First-principles data

With r2SCAN, we obtain for PtSnHf₂S₈ (P3m1) a calculated minimum direct energy gap of 1.698 eV.

Experiment gives InN (P63mc) a band gap of 0.7 eV (approximate). Calculations on wurtzite indium(III) nitride (P6₃mc) with HSE12s yield a calculated minimum direct energy gap of 0.820 eV.

With LC-ωPBE, we obtain for Ba₄Ge₃O₁₀ (I4/mmm) (+1.5% strain along [110], no Poisson relaxation) a calculated minimum direct energy gap of 7.500 eV, an E(ε) − E(0) of 2.824 meV/atom and a uniaxial stress (+ tensile, − compressive) of 4.590 GPa.

With DD-RSH-CAM, we obtain for Cd₂MgF₆ (P3̄1m) (lattice parameters set to MgZn₂F₆ values) a calculated minimum direct energy gap of 10.76 eV.

Calculations on PbZnAg₂Se₄ (I4̄) with HSE06 yield a calculated minimum direct energy gap of 0.319 eV and a hole effective mass (harmonic mean over directions) of 0.127 m_0.

With QSGW, we obtain for ScAl3N4 (Amm2) (+2% biaxial strain in the (010) plane) a calculated minimum direct energy gap of 5.221 eV.

With HSE06, we obtain for sodium disulfide (P1̄) a calculated minimum direct energy gap of 2.902 eV.

Calculations on TaLaSr₂O₆ (C2/m) with v2-sregTM yield a calculated minimum direct energy gap of 4.057 eV.